Computed values

RhCo intermetallic in #166 ((0001) biaxial strain, ε∥ = +3%, ε⊥ = 0) was studied in PBE, where its density of states within about 0.2 eV of the Fermi energy equals 1.519 states/eV per atom, its Fermi velocity averaged over the Fermi surface equals 3.308 10⁵ m/s, its spin polarization near the Fermi level equals -41.30 %, its highest spin magnetic moment among all atomic sites equals 1.967 Bohr magnetons, its strain energy per atom equals 33.23 meV/atom and its mean in-plane stress σ∥ (positive = tensile) equals 12.95 GPa. Within r2SCAN, Ti₂ZrHfGe₄Si₄ in #21 is found to have a density of states within about 0.4 eV of the Fermi energy of 0.331 states/eV per atom. Within PBEsol, Mn₂IrCo intermetallic in #12 (at p = 2.5 GPa) (remark: not the ground state) is found to have a density of states within about 0.2 eV of the Fermi energy of 1.454 states/eV per atom, a Fermi velocity averaged over the Fermi surface of 2.847 10⁵ m/s, a spin polarization near the Fermi level of -9.54 % and a highest spin magnetic moment among all atomic sites of 0.399 Bohr magnetons. ordered Ta₁.₅Nb₀.₅O₅ in #6 was studied in PBE, where its volume equals 14 A^3/atom. Within LDA, HfTa2TiSi4 in Pmmm (at 10 GPa) is found to have a volume of 14 A^3/atom. ordered Sn₀.₅Si₀.₅O₂ in #216 was studied in HSE06@PBE, where its computed energy gap equals 4.9 eV. Within LDA, SnMg₂GeO₄ in #8 (-3% axial strain along [100] at fixed cross-section) is found to have an electron effective mass of 2.08 mₑ. Fe₂Co₃Ni intermetallic in #156 (under biaxial strain of +3% in the (112̄0) plane) was studied in LDA, where its computed energy gap equals 0.0 eV.